Calculated properties

AlSb, Mo on the Al site
functional: HSE06
highest stable defect charge state: 1 e

an adatom of Cu on free-standing monolayer 1T-PtSe2
functional: dielectric-dependent range-separated hybrid r²SCAN
most positive thermodynamically stable charge: 1 e
stable charge state, min.: -1 e

InP, Fe at an interstitial site
functional: r²SCAN+rVV10 with HSE06 band edges
remark: a lower state may be missing; a further charge may be stable
highest stable defect charge state: 2 e
lowest charge state that is stable: 0.00 e

monoclinic As2Se3 (P21/c), Ge on As's site, on the 4e site with 3 Se neighbours at a mean 2.42 Å
functional: HSE06
remark: a further charge may be stable; not checked against measurements
highest stable defect charge state: 1 e
lowest charge state that is stable: -1 e

4H-SiC (P6₃mc, No. 186), Co at an interstitial site
functional: r²SCAN with HSE06 band edges
remark: a lower state may be missing; a charge may not be stable
highest stable defect charge state: 3 e

m-ZrO₂, N at an interstitial site
functional: r²SCAN with HSE06 band edges
remark: a lower state may be missing; a further charge may be stable
highest stable defect charge state: 3 e

GeSi3 (P-4m2), Li on Si's site, an ordered alloy, on the 2g site with 2 Si + 2 Ge neighbours at a mean 2.38 Å
functional: HSE06
remark: a charge may not be stable; this method missed its lab check
highest stable defect charge state: 1 e
lowest charge state that is stable: -2 e

ZnO, C on the O site
functional: HSE06
remark: a further charge may be stable
highest stable defect charge state: 4 e
lowest charge state that is stable: -1 e

monoclinic HfO₂, In on the Hf site
functional: HSE06
remark: a charge may not be stable; not checked against measurements
highest stable defect charge state: 2 e

diamond (C), substitutional Bi impurity
functional: DD-RSH-CAM
remark: this method missed its lab check
highest stable defect charge state: 1 e
lowest charge state that is stable: -1 e

h-BN (P6₃/mmc, No. 194), Ru at an interstitial site
functional: r²SCAN+rVV10 with HSE06 band edges
remark: a lower state may be missing
highest stable defect charge state: 2 e
lowest charge state that is stable: -2 e

paratellurite (TeO₂), Mo on the Te site
functional: DD-RSH-CAM
remark: a further charge may be stable
highest stable defect charge state: 2 e
lowest charge state that is stable: -2 e

rutile SnO2 (P42/mnm), vanadium (V, which isn't a vacancy) on Sn's site
functional: DD-RSH-CAM
remark: this method missed its lab check
highest stable defect charge state: 1 e
lowest charge state that is stable: -1 e

β-Ga₂O₃ (C2/m, No. 12), Co at an interstitial site
functional: HSE06
remark: a lower state may be missing; a charge may not be stable; the carriers may be the host's own; a further charge may be stable; this method missed its lab check
highest stable defect charge state: 4 e

bixbyite In₂O₃ (Ia-3, No. 206), B at an interstitial site
functional: r²SCAN with HSE06 band edges
remark: a lower state may be missing
highest stable defect charge state: 3 e
lowest charge state that is stable: 0.00 e

3R-MoS2 (R3m), interstitial Na
functional: HSE06
remark: a lower state may be missing; this method missed its lab check
highest stable defect charge state: 1 e
lowest charge state that is stable: 0.00 e

α-GeTe (R3m), interstitial Co
functional: DD-RSH-CAM
remark: a lower state may be missing; a further charge may be stable; this method missed its lab check
highest stable defect charge state: 2 e
lowest charge state that is stable: 0.00 e

cubic BAs (F-43m, No. 216), P at an interstitial site
functional: DD-RSH-CAM
remark: a lower state may be missing; this method missed its lab check
highest stable defect charge state: 1 e
lowest charge state that is stable: -1 e

GaAs, Si on the Ga site
functional: r²SCAN with HSE06 band edges
remark: this method missed its lab check
highest stable defect charge state: 1 e
lowest charge state that is stable: 0.00 e

intralayer B interstitial in free-standing monolayer 2H-WS₂
functional: HSE06
most positive thermodynamically stable charge: 1 e
stable charge state, min.: -1 e

2H-MoSe₂, Ge on the Mo site
functional: r²SCAN+rVV10 with HSE06 band edges
remark: a charge may not be stable
highest stable defect charge state: 1 e

rutile MgF₂, Si at an interstitial site
functional: DD-RSH-CAM
remark: a lower state may be missing; this method missed its lab check
highest stable defect charge state: 4 e
lowest charge state that is stable: -4 e

rhombohedral AlF₃, Li at an interstitial site
functional: r²SCAN with HSE06 band edges
remark: a lower state may be missing; a further charge may be stable
highest stable defect charge state: 1 e
lowest charge state that is stable: 0.00 e

alpha-quartz GeO₂ (P3₁21, No. 152), Mo on the Ge site
functional: DD-RSH-CAM
remark: a further charge may be stable
highest stable defect charge state: 2 e
lowest charge state that is stable: 0.00 e

CuAu-ordered GaAlAs₂, Fe on the Ga site, atomically ordered alloy
functional: DD-RSH-CAM
remark: this method missed its lab check
highest stable defect charge state: 0.00 e
lowest charge state that is stable: -1 e

monoclinic HfZrO₄ (P2₁, No. 4), N on the O site, ordered alloy, Wyckoff position 2a, neighbors: 2 Zr + 1 Hf + 1 O, mean distance 2.21 Å
functional: DD-RSH-CAM
remark: a further charge may be stable; the carriers may be the host's own; a charge may not be stable; this method missed its lab check
highest stable defect charge state: 5 e

alpha-SnO (P4/nmm), interstitial Ag
functional: r²SCAN+rVV10 with HSE06 band edges
remark: a lower state may be missing; this method missed its lab check
highest stable defect charge state: 1 e
lowest charge state that is stable: 0.00 e

zinc-blende InAs (F-43m), interstitial F
functional: DD-RSH-CAM
remark: a lower state may be missing; a charge may not be stable; a further charge may be stable; this method missed its lab check
highest stable defect charge state: 1 e
lowest charge state that is stable: -1 e

2H-WSe₂ (P6₃/mmc, No. 194), Ta at an interstitial site
functional: HSE06
remark: a lower state may be missing; a further charge may be stable; this method missed its lab check
highest stable defect charge state: 2 e

normal spinel MgAl₂O₄, Cl at an interstitial site
functional: HSE06
remark: a lower state may be missing; a further charge may be stable; the carriers may be the host's own; a charge may not be stable; this method missed its lab check
highest stable defect charge state: 3 e

orthorhombic Ta₃N₅, Ti at an interstitial site
functional: r²SCAN with HSE06 band edges
remark: a lower state may be missing; a further charge may be stable
highest stable defect charge state: 4 e
lowest charge state that is stable: 0.00 e

InN, O on the N site
functional: r²SCAN with HSE06 band edges
remark: a further charge may be stable; this method missed its lab check
highest stable defect charge state: 1 e
lowest charge state that is stable: 0.00 e